| formula | symmetry | case | functional | d_NN(Ar–Al) at q = +2 [Å] | d_NN(Ar–N) at q = +1 [Å] | d_NN(Ar–Al) at q = 0 [Å] |
|---|---|---|---|---|---|---|
| wurtzite AlN | P6₃mc | argon interstitial (Arᵢ) | r²SCAN | 2.24 | 2.05 | 2.06 |